crystal; symmetry; system; method; remark; formation energy E_f [eV]
Ca2Ga7Ge; P-4m2, No. 115; point defect v_Ga^0 (site 1 of 5), 30-atom cell, from the pure elements; DFT-r2SCAN; doubtful; 0.51
ZrMoZn4; F-43m, No. 216; point defect Zn_Zr^0, 24-atom cell, from the pure elements; SevenNet-l3i5 (machine-learned potential); -; 1.66
Sr2TiPbO6; P21/c, No. 14; point defect v_O^0 (site 3 of 3), 40-atom cell, from the pure elements; r²SCAN+rVV10; -; 2.44
Ba2ScBiO6; R-3; neutral Ba vacancy, 30-atom cell, from the pure elements; optPBE-vdW; doubtful: it includes the strain energy of another functional's geometry; 9.27